Compound	Symmetry	Case	Functional	Remark	Result
BaAg2SiSe4	I-42m	-	PET-OMat-S (machine-learned potential)	-	formation enthalpy -0.78 eV atom⁻¹
intermetallic Zr2Pt2GaBi(110) surface	No. 122	8.9 Å thick	r²SCAN	-	CBM depth below vacuum 3.93 eV
intermetallic TiTa4W5	No. 123	-	PET-MAD-S 1.6 (machine-learned potential)	without LO-TO splitting	highest-frequency Γ mode without LO–TO splitting 264 cm-1
ordered Mg0.5Hg0.5S(010) surface	No. 26	7.0 Å thick	HSEsol	-	CBM depth below vacuum 4.25 eV
copper(III) oxide (Cu2O3)	No. 43	(010) facet, 8.9 Å thick	HLE16	-	CBM depth below vacuum 8.41 eV
ZnAlGaSe2S2	No. 16	-	GGA-PBEsol	-	incompressibility 52 GPa
nickel palladium carbide (NiPd5C2)	No. 5	-	r²SCAN	-	theoretical bandgap 0.00 eV
UPS	No. 129	point defect As_{S}, 1/8 substitution	DFT-LDA	-	substitution energy 1.83 eV
intermetallic Ba2Bi(100) surface	No. 139	10.4 Å thick	DFT-LDA	-	density of states N(E) averaged over approximately E_F ± 0.2 eV 0.471 states/eV per atom
Cs2SnCl4Br2	No. 139	-	r²SCAN	-	formation enthalpy -1.72 eV atom⁻¹
copper antimonide (Cu8Sb)	No. 139	(100) facet, 7.8 Å thick	HSE	-	theoretical bandgap 0.00 eV
vanadium gallium carbide (V2GaC)	No. 194	(11-20) facet, 5.8 Å thick	DFT-LDA	-	density of states N(E) averaged over approximately E_F ± 0.2 eV 0.616 states/eV per atom